Simulation summary

Compound & Space group & Case & Functional & Remark & Calculated band-gap energy [eV] \\
\hline
AuAgIn4 & P4/mmm, #123 & - & HSE06 & - & 0.00 \\
Cd3Zn3S2Te3Se & Pm, #6 & - & HSE06 & - & 1.41 \\
MgZn2HgTe4 & I-4 & - & SCAN+rVV10 & - & 1.12 \\
(10-11)-oriented SrAl2Ge2O8 surface & P-3, #147 & 11.9 Å film & r²SCAN & - & 2.60 \\
HfTaC2 & P4/nmm, #129 & - & HSE12s & - & 0.00 \\
Au6AgSn8 & R-3, #148 & - & PBEsol & - & 0.00 \\
Cd2SSe & I-42d & (110) surface, 6.3 Å film & HISS & - & 2.89 \\
Hf2Pt12AlGa & I4/mmm, #139 & - & HSE06 & - & 0.00 \\
Sr6Hg4SnGe3 & C2, #5 & - & PBEsol & - & 0.00 \\
KCaBiI6 & P312 & - & HSE06 & - & 3.70 \\
(100)-oriented TiCo3 surface & I4/mmm, #139 & 5.3 Å film & r²SCAN & doubtful & 0.00 \\
(100)-oriented Ni8P surface & I4/mmm, #139 & 10.9 Å film & PBEsol & - & 0.00 \\